Simulation summary

At the r²SCAN+U level, orthorhombic VCaO3 (space group #62) shows a shear modulus μ of 96 GPa and a Young's modulus of elasticity of 246 GPa.

According to r2SCAN meta-GGA, ScV2O4 (space group P31) has a shear modulus μ of 87 GPa and a Young's modulus of elasticity of 221 GPa.

At the r²SCAN+U level, CuTi16V7O40 (space group P-1) (remark: the magnetic order is undecided) shows a largest local moment of 2.02 Bohr magnetons, a μ_0M of 0.00 T and a FM stabilisation energy against the most favourable competing order of -2 meV per magnetic atom.

At the DFT (PBEsol) level, Mg32TeSe25S6 (space group #187) shows an atomic volume of 19.9 A^3/atom.